First-principles data

| compound | symmetry | method | remark | result | expt. |
|---|---|---|---|---|---|
| Ti9N | P6_3/mcm, hexagonal | DFT-r2SCAN | - | V/N 15.9 Å^3/atom | - |
| Be15Cu2Sc2 | C2/m, monoclinic | DFT-PBE | - | shear modulus 102 GPa; E 237 GPa | - |
| Be4Ni4Y | I4/mmm, tetragonal | DFT-r2SCAN | - | E_form -0.36 eV atom⁻¹ | - |
| NiRa2N2 | I4/mmm, tetragonal | DFT-r2SCAN | - | net magnetic moment μ 0.00 μ_B/atom | - |
| TcTiSi | P-62m, hexagonal | DFT-r2SCAN | - | net magnetic moment μ 0.00 μ_B/atom | - |
| ZrGeAs | P4/nmm, tetragonal | DFT-r2SCAN | - | bulk modulus B 118 GPa | - |
| B4CN4 | Amm2, orthorhombic | DFT-PBE | - | volumetric mass density 1.62 g/cm³; energy above the convex hull of competing phases 112 meV/atom; cohesion energy 7.00 eV atom⁻¹ | - |
| Fe3MnB | Cmcm, orthorhombic | DFT-r2SCAN | - | volumetric mass density 7.45 g/cm³; energy above the convex hull of competing phases 33 meV/atom; cohesion energy 4.84 eV atom⁻¹; N(EF) 0.59 per eV per atom | - |
| Ir3Cr | P6_3/mmc, hexagonal | DFT-r2SCAN | - | net magnetic moment μ 0.24 μ_B/atom | - |
| Ga2NiLi2 | R3m, rhombohedral | DFT-r2SCAN | - | V/N 12.9 Å^3/atom | - |
| uranium nitride chloride | P4/nmm, tetragonal | DFT-r2SCAN | - | shear modulus 47 GPa; E 120 GPa | - |
| VMnSe2 | R-3m, rhombohedral | DFT-r2SCAN | - | maximum local magnetic moment 4.37 Bohr magnetons; spontaneous magnetization 0.00 T; energy change from FM to the most stable non-FM ordering -58 meV per magnetic atom | - |
| rhenium nitride tetrachloride | I4, tetragonal | r2SCAN+rVV10 | - | volumetric mass density 4.20 g/cm³; energy above the convex hull of competing phases 108 meV/atom; cohesion energy 3.65 eV atom⁻¹ | - |
| Ni3Cu2O8 | R-3m, rhombohedral | r2SCAN+U | - | V/N 10.3 Å^3/atom | - |
| potassium tetrachloroferrate(III) | P2_1/c, monoclinic | r2SCAN+U+rVV10 | - | net magnetic moment μ 0.00 μ_B/atom | - |
| VFe3Li4O8 | P1, triclinic | r2SCAN+U | - | V/N 11.2 Å^3/atom | - |
| Cs2Ni2(TeO3)3 | R3m | r2SCAN+U | - | volumetric mass density 5.41 g/cm³; energy above the convex hull of competing phases 34 meV/atom | - |
| Cu6NaAs3 | P-31m, trigonal | DFT-r2SCAN | - | V/N 17.6 Å^3/atom | - |
| Mn2Fe2Co5Sn | R-3m | DFT-PBE | - | maximum local magnetic moment 3.06 Bohr magnetons; spontaneous magnetization 1.78 T; unsigned degree of spin polarisation at EF 90 %; energy change from FM to the most stable non-FM ordering 153 meV per magnetic atom | - |
| La2GdNi6 | I41/amd | DFT-r2SCAN | - | maximum local magnetic moment 7.08 Bohr magnetons; spontaneous magnetization 0.58 T; unsigned degree of spin polarisation at EF 4 %; energy change from FM to the most stable non-FM ordering 2 meV per magnetic atom | - |
| NpON | P4/nmm, tetragonal | DFT-r2SCAN | - | calculated bandgap 0.00 eV | - |
| PH2Cl | P2_12_12_1, orthorhombic | r2SCAN+D4 | - | E_form -0.28 eV atom⁻¹ | - |
| UNi2O6 | P312, trigonal | DFT-HSE06 | - | calculated minimum direct band gap 1.50 eV | - |
| In2Pt4Eu3 | C2/c, monoclinic | DFT-PBE | - | net magnetic moment μ 2.29 μ_B/atom | - |
| PbCl2 | Pca21 | r2SCAN+rVV10 | - | E_form -1.44 eV atom⁻¹ | PbCl2 (Pnma): formation enthalpy = -85.9 kcal/mol (single crystal, 298 K, emf) |
| Ir4V | I4/m, tetragonal | DFT-PBE | - | V/N 14.2 Å^3/atom | - |
| double perovskite NbAlCa2O6 | - | DFT-PBE | - | V/N 11.3 Å^3/atom | - |
| rubidium hexafluoroniobate | I4_1, tetragonal | DFT-PBE | - | net magnetic moment μ 0.00 μ_B/atom | - |
| orthorhombic lanthanum indate | Pnma, orthorhombic | DFT-PBE | - | volumetric mass density 6.93 g/cm³; energy above the convex hull of competing phases 18 meV/atom; cohesion energy 5.67 eV atom⁻¹ | - |
| K2BeS2O8 | P3, trigonal | DFT-HSE06 | - | E_form -1.87 eV atom⁻¹ | K2BeS2O8 (phase not stated): formation enthalpy = -2672.3 kJ/mol (298 K) |
| CrBaBr4 | I4/mcm, tetragonal | r2SCAN+rVV10 | - | V/N 32.7 Å^3/atom | - |
| orthorhombic yttrium orthoferrite | - | a study of an altermagnet's splitting in HSE06 (with r2SCAN+U's k-mesh correction) | from a coarse k-mesh | mean AM spin splitting at the HSE06 level 0.017 eV | - |